Computed values

## zinc-blende GaP (F-43m), phosphorus-on-gallium antisite defect (P_Ga), charge -1, spin 1/2, about C3v symmetry, nucleus: P with 3 P at 2.29 to 2.30 Å, part of the defect and with the most spin
r²SCAN on HSE06 geometries results
remark: the isotropic part lacks core polarization
A_iso(³¹P): 1848 MHz
anisotropic part of the ³¹P hyperfine tensor, (A∥ − a_iso)/2: 103 MHz

## zinc-blende InP (F-43m), P on In's site next to Si on In's site, charge +2, spin 1/2, about Cs symmetry, nucleus: P with 1 Si at 2.28 Å and 2 In at 2.62 Å, with the most spin
DD-PBE0 on HSE06 geometries results
remark: the isotropic part lacks core polarization
A_iso(³¹P): 668 MHz
anisotropic part of the ³¹P hyperfine tensor, (A∥ − a_iso)/2: 109 MHz